Calculated properties

Compound & Case & Method & Remark & Result \\
\hline
NaCl-type GaN with 12.5% Ca and 12.5% Zr substitution on the cation sublattice & fully relaxed, single Ga36Ca6Zr6N48 SQS & HSE06 on r²SCAN+rVV10 geometries & this method missed its lab check & computed electronic band gap (counting any defect levels) 2.91 eV \\
wurtzite AlN with 16.7% Y on the cation sublattice & (0001) film, -1% biaxial strain, Al40Y8N48 SQS cell, homogeneous polarization switching via the h-BN-like structure & HSE06 on r²SCAN+rVV10 geometries & - & computed electronic band gap (at the transition state) 3.43 eV \\
layered hexagonal (held flat) ZnO with Mg on 50% of the cation sites & clamped to the wurtzite phase's (0001) plane at +3% biaxial strain, one quasi-random Zn24Mg24O48 cell & HSE06 on r²SCAN+rVV10 geometries & this method missed its lab check & computed electronic band gap (counting any defect levels) 3.76 eV \\
non-polar orthorhombic (Pbcn) HfO2 with Sc on 3.12% of the cation sites and Nb on 3.12% of the cation sites & stress-free, one quasi-random Hf30ScNbO64 cell & r²SCAN+rVV10 & not checked against measurements & computed electronic band gap (counting any defect levels) 4.10 eV \\
layer-ordered Sc-substituted AlN (layered hexagonal, no buckling allowed, 16.7 cation% Sc in total, all in alternate basal planes) & σ = 0, Al40Sc8N48 supercell & r²SCAN+rVV10 & the same calculation in HSE06 missed its lab check & computed electronic band gap (counting any defect levels) 2.97 eV \\
Al0.67Sc0.33N:Ca,O (layered hexagonal, planarity enforced, Ca = 2.08% of cations, O = 2.08% of anions) & fully relaxed, single Al31Sc16CaN47O SQS & GGA-PBEsol & the same calculation in HSE06 missed its lab check & computed electronic band gap (counting any defect levels) 1.56 eV \\
180° DW parallel to (10-10) in R3c LiTaO3 & the X wall & HSE06 on r²SCAN+rVV10 geometries & not checked against measurements & computed electronic band gap (of a single domain, on the supercell's k-mesh) 5.42 eV; computed electronic band gap (with the walls, on the supercell's k-mesh) 5.03 eV; ΔE_VBM relative to a single domain 0.04 eV; CBM relative to the single-domain CBM -0.35 eV \\
wurtzite Al0.75Sc0.25N with Zn on 8.33% of the cation sites and Si on 8.33% of the cation sites & stress-free, one quasi-random Al28Sc12Si4Zn4N48 cell & LDA & the same calculation in HSE06 missed its lab check & computed electronic band gap (counting any defect levels) 2.42 eV \\
La-doped wurtzite AlN with La on 16.7% of cation sites, confined to alternate (0001) planes & σ = 0, Al40La8N48 supercell & GGA-PBEsol & the same calculation in HSE06 missed its lab check & computed electronic band gap (counting any defect levels) 1.98 eV \\
rock salt GaN with Mg on 12.5% of the cation sites and Zr on 12.5% of the cation sites & stress-free, one quasi-random Ga36Mg6Zr6N48 cell & r²SCAN & the same calculation in HSE06 missed its lab check & computed electronic band gap (counting any defect levels) 2.03 eV \\
tetragonal (P42/nmc) Hf0.5Zr0.5O2 & clamped to the polar phase's (101) plane at +1% biaxial strain, in its own lowest orientation, one quasi-random Hf16Zr16O64 cell & LDA & not checked against measurements & computed electronic band gap 4.18 eV \\
tetragonal (P42/nmc) phase of Hf0.5Zr0.5O2 doped with La on 6.25% of cation sites, with 1.56% of the O sites vacant for charge compensation & in-plane cell vectors of the polar phase's (001) plane scaled by -3% biaxial strain, own orientation of lowest energy, one special quasi-random Hf15Zr15La2O63 cell & LDA & not checked against measurements; the tetragonal cell is distorted, and is tetragonal only on average & computed electronic band gap (counting any defect levels) 4.01 eV \\
Sr-doped polar orthorhombic ZrO2 (Pca2₁) with Sr on 3.12% of cation sites and charge-compensating vacancies on 1.56% of O sites & (111)-oriented film at 0% biaxial strain, single Zr31SrO63 special quasirandom structure & LDA & not checked against measurements & computed electronic band gap (counting any defect levels) 3.49 eV \\
polar orthorhombic (Pca21) ZrO2 with Y on 18.8% of the cation sites and compensating vacancies on 4.69% of the O sites & stress-free, one quasi-random Zr26Y6O61 cell & HSE06 on r²SCAN+rVV10 geometries & not checked against measurements; the polar phase is strongly distorted; a more distorted form of the stress-free polar phase is lower & computed electronic band gap (counting any defect levels) 5.03 eV \\
HfO2:Ba (3.12 cat%) in the monoclinic P21/c phase with compensating V_O on 1.56% of sites & in-plane cell vectors of the polar phase's (001) plane scaled by -1% biaxial strain, own orientation of lowest energy, one special quasi-random Hf31BaO63 cell & LDA & not checked against measurements & computed electronic band gap (counting any defect levels) 3.97 eV \\
Hf0.5Zr0.5O2:Ba (3.12 cat%) in the monoclinic P21/c phase with compensating V_O on 1.56% of sites & in-plane cell vectors of the polar phase's (111) plane scaled by +2% biaxial strain, own orientation of lowest energy, one special quasi-random Zr16Hf15BaO63 cell & HSE06 on r²SCAN+rVV10 geometries & not checked against measurements & computed electronic band gap (counting any defect levels) 5.38 eV \\
tetragonal (P42/nmc) ZrO2 with Y on 12.5% of the cation sites and F on 6.25% of the anion sites & stress-free, one quasi-random Zr28Y4O60F4 cell & LDA & not checked against measurements & computed electronic band gap (counting any defect levels) 4.09 eV \\
2D heterojunction of monolayer InSe and polar α-In2Se3-structured monolayer Al2Te3 & InSe (1×1) on the four-coordinate face of the polar monolayer (1×1), the latter strained to match and polarized toward the interface & r²SCAN+rVV10 & not checked against measurements; rough, as the gap is nearly or fully closed & computed electronic band gap 0.15 eV \\
(In, Ta) co-doped monoclinic Hf0.5Zr0.5O2 (P21/c) with 12.5% In and 12.5% Ta on the cation sites & fully relaxed, single Hf12Zr12In4Ta4O64 SQS & HSE06 on r²SCAN+rVV10 geometries & not checked against measurements & computed electronic band gap (counting any defect levels) 4.97 eV \\
polar orthorhombic (Pca21) ZrO2 with 6.25% Ge on the cation sites, the dopants filling adjacent cation planes in turn, normal to the b axis & stress-free Zr30Ge2O64 supercell, lowest-barrier unconstrained polarization reversal pathway found in 32 f.u. & HSE06 on r²SCAN+rVV10 geometries & - & computed electronic band gap (at the transition state) 5.56 eV \\
WSSe/MoSe2 heterobilayer with AbA CbC stacking (top layer Se-W-S from the bottom up) & stacking listed bottom to top, anions in uppercase, layers strained to a common in-plane lattice constant & LDA & not checked against measurements & computed electronic band gap 1.25 eV \\
polar orthorhombic (Pca21) ZrO2 with Sr on 3.12% of the cation sites and compensating vacancies on 1.56% of the O sites & stress-free, one quasi-random Zr31SrO63 cell & HSE06 on r²SCAN+rVV10 geometries & not checked against measurements & computed electronic band gap (counting any defect levels) 5.07 eV \\
wurtzite Al0.75Sc0.25N co-doped with Si on 8.33% of cation sites and C on 8.33% of anion sites & fully relaxed, single Al32Sc12Si4C4N44 SQS & HSE & this method missed its lab check & computed electronic band gap (counting any defect levels) 3.64 eV \\
polar orthorhombic (Pca21) ZrO2 with Ce on 6.25% of the cation sites & (001) film, -1% biaxial strain, Zr30Ce2O64 SQS cell, homogeneous polarization switching via Pbcm with O crossing the cation planes & HSE06 on r²SCAN+rVV10 geometries & - & computed electronic band gap (at the transition state) 4.03 eV \\
Mn-doped polar orthorhombic Hf0.5Zr0.5O2 (Pca2₁) with Mn on 6.25% of cation sites and charge-compensating vacancies on 3.12% of O sites & fully relaxed, single Hf15Zr15Mn2O62 SQS & r²SCAN & not checked against measurements & computed electronic band gap (counting any defect levels) 2.16 eV \\
tetragonal (P42/nmc) phase of ZrO2 doped with Ca on 3.12% of cation sites, with 1.56% of the O sites vacant for charge compensation & in-plane cell vectors of the polar phase's (001) plane scaled by -3% biaxial strain, own orientation of lowest energy, one special quasi-random Zr31CaO63 cell & HSE06 on r²SCAN+rVV10 geometries & not checked against measurements & computed electronic band gap (counting any defect levels) 5.40 eV \\
8-formula-unit SrTiO3 perovskite supercell with 4 Sn substituted for Ti & one quasi-random cell, stress-free, space group Cc & r²SCAN+rVV10 & not checked against measurements & computed electronic band gap 3.13 eV \\
Ge-substituted ZrO2 with the tetragonal P42/nmc structure and an Ge cation fraction of 18.8% & fully relaxed, single Zr26Ge6O64 SQS & HSE & not checked against measurements; the tetragonal cell is distorted, and is tetragonal only on average & computed electronic band gap (counting any defect levels) 5.38 eV \\
HfO2:Mg (6.25 cat%) in the monoclinic P21/c phase with compensating V_O on 3.12% of sites & in-plane cell vectors of the polar phase's (001) plane scaled by +2% biaxial strain, own orientation of lowest energy, one special quasi-random Hf30Mg2O62 cell & HSE06 on r²SCAN+rVV10 geometries & not checked against measurements & computed electronic band gap (counting any defect levels) 5.34 eV \\
polar orthorhombic (Pca21) ZrO2 with Ti on 6.25% of the cation sites & (001)-oriented film at 0% biaxial strain, single Zr30Ti2O64 special quasirandom structure & r²SCAN & not checked against measurements & computed electronic band gap (counting any defect levels) 3.43 eV \\
polar o-ZrO2 co-doped on the cation sublattice with Ca (6.25%) and W (6.25%) & fully relaxed, single Zr28Ca2W2O64 SQS & GGA-PBEsol & not checked against measurements & computed electronic band gap (counting any defect levels) 2.61 eV \\
wurtzite AlN with B on 8.33% of the cation sites & stress-free, one quasi-random Al44B4N48 cell & HSE06 on r²SCAN+rVV10 geometries & this method missed its lab check & computed electronic band gap (counting any defect levels) 5.69 eV \\